NiHfON in P21/m / r2SCAN / Fermi-level density of states g(E_F) in the presence of SOC: 0.24 per eV per atom / atomization energy per atom with SOC: 6.04 eV per atom
SrS2 (strontium sulfide) in C2/c / r²SCAN+rVV10 / calculated E_g^dir: 1.74 eV
V5MoSb2 (vanadium molybdenum antimonide) in P-4m2 / r2SCAN / L*: 83 / a*: 1 / b* coordinate in CIELAB colour space: 1 / CIELAB chroma: 1
Mg2PdAl6 intermetallic in P-3m1 / r2SCAN / wavelength of the dip in reflectivity: 530 nm / reflectance at the dip minimum: 68 %